Simulation summary

| formula | space group | system | theory | remark | surface formation energy [J m-2] |
|---|---|---|---|---|---|
| MgZn2SeTe2 | Imm2 | (100) surface, 8.5 Å film | PET-OMAD-S (machine-learned potential) | - | 0.30 |
| ZrTiC₂(110) slab | P4/mmm | film 6.8 angstroms in thickness | DFT-LDA | doubtful: it includes the strain energy of another functional's geometry | 1.89 |
| InGaAlP3 | Imm2 | (010) surface, 6.0 Å film | DFT (PBE) | - | 0.77 |
| TaNb2N3 | R32 | (10-10) surface, 5.9 Å film | DFT (PBEsol) | - | 3.26 |